Computed values

vacuum-separated ZrO2 (100) slab containing 6 cation planes and constructed from the non-centrosymmetric orthorhombic structure (space group Pca2_1), polar axis c, 1×2 cell, bare, doped with 2 Ga for Zr and 1 O vacancy per 51 Å² cell, dopants in the middle layers by one-shot HSE06 on r2SCAN+rVV10 orbitals and geometries (remark: not checked against measurements; the doped film is only metastable) → doping energy per Ga atom, β-Ga2O3 source and m-ZrO2 sink 1.002 eV per Ga